Simulation summary

At the r²SCAN+D3(BJ) level, a nanosheet of Lu$_{2}$PbCl$_{2}$ [No. 166] (2-layer) shows a cleaving energy of 0.24 J/m^2.
At the GGA-PBEsol level, Zr$_{\mathrm{Y}}$ in Y$_{2}$Rh$_{3}$PdGa$_{4}$ [No. 21] (sublattice concentration 1/6) shows an a-axis length of 5.835 Å, a unit-cell parameter b of 5.813 Å, a unit cell dimension c of 10.18 Å, an average nearest-neighbor distance at the 16-coordinate dopant site of 3.187 Å and a volumetric strain based on volume per atom of -1.275 %.
At the GGA-PBEsol level, Ag$_{4}$TeO$_{5}$ [No. 87] shows a second-order elastic constant C$_{33}$ of 236.8 GPa, a second-order elastic constant C$_{44}$ of 38.35 GPa, a Poisson's ratio (Voigt–Reuss–Hill average) of 0.323, a longitudinal sound velocity v$_{l}$ (polycrystalline) of 4.279 km/s, a v$_{t}$ (polycrystal) of 2.188 km/s and a Debye characteristic temperature from elastic data of 307.1 K.
According to LDA, the (10-10) face of Ti$_{2}$Si [No. 194] (7.6 Å thin film) (remark: doubtful: it includes the strain energy of another functional's geometry) has a surface formation energy of 2.71 J/m^2.
According to DD-r²SCANH, tetragonal SiS2 [I-42d] has a theoretical widest DOS gap near the Fermi level E$_{F}$ of 4.857 eV and a theoretical energy gap between occupied and unoccupied states of 4.857 eV.
At the r²SCAN level, the (100) face of CdSn$_{4}$Te$_{5}$ [No. 139] (8.8 Å thin film) shows a surface formation energy of 0.18 J/m^2.
According to PET-OMat-S (machine-learned potential), CsVSSe$_{2}$ [No. 2] has an isotropic shear modulus μ (Hill approximation) of 8.10 GPa, an aggregate Young's modulus Y (VRH) of 20.97 GPa, a Poisson's ratio (Voigt–Reuss–Hill average) of 0.295, a longitudinal sound velocity v$_{l}$ (polycrystalline) of 2.648 km/s, a v$_{t}$ (polycrystal) of 1.429 km/s and a Debye characteristic temperature from elastic data of 150.7 K.
According to r²SCAN, the (110) surface of AlY [Pm-3m] (12.6 Å film) (remark: doubtful: it includes the strain energy of another functional's geometry) has a surface formation energy of 1.17 J/m^2.
At the LDA level, VCo$_{3}$Se$_{4}$ [No. 215] (remark: doubtful: it includes the strain energy of another functional's geometry) shows a ΔE$_{f}$ of -0.37 eV/atom.
At the GGA-PBEsol level, the (010) face of KNaPdS$_{2}$ [No. 36] (22.0 Å thin film) shows a surface formation energy of 0.53 J/m^2.
At the HSEsol level, NaCl-type PuTe shows a net spin moment of 2.96 μB per atom.
At the r²SCAN+SOC level, HfPdIn [No. 189] (remark: doubtful: it includes the strain energy of another functional's geometry) shows a ΔE$_{f}$ of -0.60 eV/atom.
At the MACE-MPA-0 (machine-learned potential) level, Ti$_{7}$Co$_{6}$ [No. 166] shows an atomic volume of 13.5 A^3/atom.
At the GGA-PBEsol level, neutral V$_{\mathrm{Cl}}$ in Fr$_{2}$ScInCl$_{6}$ [No. 225] (supercell size: 30 atoms) shows a theoretical widest DOS gap near the Fermi level E$_{F}$ of 2.186 eV and a theoretical energy gap between occupied and unoccupied states of 0.325 eV.
According to r²SCAN+SOC, HgZn$_{2}$S$_{3}$ [No. 156] has a harmonic mean of the directional hole effective masses of 0.384 m0.
According to rev-vdW-DF2, the (001) face of Ti$_{2}$TaGe$_{6}$ [No. 21] (13.5 Å thin film) has an average DOS within approximately ±0.2 eV of the Fermi level of 0.674 states/eV per atom.
At the vdW-DF-C09 level, neutral V$_{\mathrm{Zn}}$ (11-fold site) in Sr$_{2}$Ca$_{2}$Zn$_{3}$ [No. 166] (28-atom cell, chemical potentials of the pure elements) (remark: doubtful: it includes the strain energy of another functional's geometry) shows an E$_{form}$ of 0.79 eV.
According to r²SCAN+D3(BJ), the (10-10) face of K$_{4}$ZnSb$_{2}$ [No. 166] (6.9 Å thin film) has a workfunction of 2.86 eV.
At the HSE level, neutral N$_{\mathrm{i}}$ in TiAgAl$_{2}$ [No. 119] (supercell size: 36 atoms) shows an average DOS within approximately ±0.4 eV of the Fermi level of 0.577 states/eV per atom.
According to r²SCAN, neutral V$_{\mathrm{Ag}}$ in Ba$_{2}$AgZn$_{4}$Ge$_{3}$ [No. 115] (supercell size: 40 atoms) has an average outward displacement of the defect's nearest neighbors of -0.088 Å and a maximum change in position of a host atom of 0.104 Å.
At the AM05 level, neutral V$_{\mathrm{Cr}}$ (site 2 of 2) in Ba$_{3}$Cr$_{2}$S$_{6}$ [No. 167] (44-atom cell, chemical potentials of the pure elements) (remark: not the ground state; doubtful: it includes the strain energy of another functional's geometry) shows an E$_{form}$ of 3.58 eV.
According to HSE, FeNb2O6 [C2/m] has an a-axis length of 9.816 Å, a unit-cell parameter b of 3.767 Å, a unit cell dimension c of 6.640 Å, a volumetric mass density of 5.012 g/cm³, an average nearest-neighbor distance ⟨d$_{NN}$⟩ of 1.861 Å and a β (conventional cell) of 114.3 degrees.
At the LAK level, Pd substituting for Ti in rock-salt TiN [Fm-3m] (12.5% Pd) shows an average DOS within approximately ±0.4 eV of the Fermi level of 0.520 states/eV per atom.
According to r²SCAN, the (010) surface of Be2CdSe3 [Fdd2] (17.4 Å film) has an IP of 5.95 eV.
According to PET-OMAD-S (machine-learned potential), ordered BaIn$_{2.5}$Al$_{0.5}$Ga [No. 115] has a second-order elastic constant C$_{11}$ of 56.93 GPa, a second-order elastic constant C$_{12}$ of 33.41 GPa, a second-order elastic constant C$_{13}$ of 33.36 GPa, a second-order elastic constant C$_{33}$ of 69.14 GPa, a second-order elastic constant C$_{44}$ of -9.90 GPa and a maximum zone-centre phonon frequency ω$_{max}$ of the modelled cell of 205.9 cm⁻¹.
At the SOGGA level, Co$_{\mathrm{Ni}}$ in ZrNiSi$_{2}$ [No. 63] (sublattice concentration 1/8) shows an average DOS within approximately ±0.4 eV of the Fermi level of 0.260 states/eV per atom.
According to MVS, Se substituting for S (site 7 of 10) in Ta3NbMoS10 [Cm] (1 in 30) (remark: doubtful: the average over energy may be far from the value at the Fermi level itself, and can even change the other way) has an average DOS within approximately ±0.4 eV of the Fermi level of 0.503 states/eV per atom.
At the r²SCAN level, P substituting for Ge (site 1 of 2) in Si4CGe3 [P-4m2] (1 in 12) shows an a-axis length of 3.698 Å, a unit cell dimension c of 10.49 Å, an average nearest-neighbor distance at the 4-coordinate dopant site of 2.303 Å and a volumetric strain based on volume per atom of -0.997 %.
According to HSE, the (010) face of RaAg$_{2}$SnSe$_{4}$ [No. 23] (11.3 Å thin film) has an average nearest-neighbor distance ⟨d$_{NN}$⟩ of 2.649 Å, a separation of the film's two opposite outermost atomic planes of 10.88 Å and a minimum interatomic distance of 2.526 Å.
At the r²SCAN+rVV10 level, neutral S$_{\mathrm{Se}}$ in ordered PtSSe$_{0.5}$Te$_{0.5}$ [No. 10] (24-atom cell, chemical potentials of the pure elements) shows an E$_{form}$ of -0.02 eV.
At the HSE level, the (111) face of L12 Mn$_{3}$Sb [No. 221] (6.5 Å thin film) shows a workfunction of 3.94 eV.
According to GGA-PBEsol, TlTaF6 [R-3] has an a-axis length of 6.161 Å and a unit cell dimension c of 16.66 Å.